Simulation summary

Si2ON2 (Cmc21), interstitial F; DD-RSH-CAM; nearest-neighbour distance dNN of F (neighbour: N), charge +1 1.41 Å; nearest-neighbour distance dNN of F (neighbour: Si), charge -1 1.69 Å